formula, case, method, remark, length of the new Sn-O bond in the product [Å]
"hydroxylated β-Ga2O3 substrate, (010) face, OH site density 5.8 nm^-2 (terminal) and 5.8 nm^-2 (bridging)", "reaction O-H* + SnMe(NMe2)3 → O-SnMe(NMe2)2* + HNMe2 (first ligand exchange), 1.37 nm² slab cell", r²SCAN+rVV10, -, 2.26
hydroxylated rutile-SnO2(110) carrying 4.7 terminal OH nm⁻² and 4.7 bridging OH nm⁻², "reaction O-H* + Sn(NMe2)4 → O-Sn(NMe2)3* + HNMe2 (first ligand exchange), 1.29 nm² slab cell", r²SCAN+rVV10, other bonds change too; sensitive to the slab's thickness, 2.04